{"formula": "clean W(110)", "case": "reaction [C8H17S]* + MoCl5 → Cl* + [C8H17S]MoCl4 at a full inhibitor layer of 1-octanethiol (bound by OctSH → C8H17S* + ½ H2; 6.1 per nm²), 1.48 nm² surface unit cell", "xc": "optB88-vdW//r2SCAN+rVV10", "remark": "not checked against measurements; a higher saddle may lie on the way; the top may be a constrained point on the way into the layer", "E_TS relative to the separated reactants [eV]": 2.42}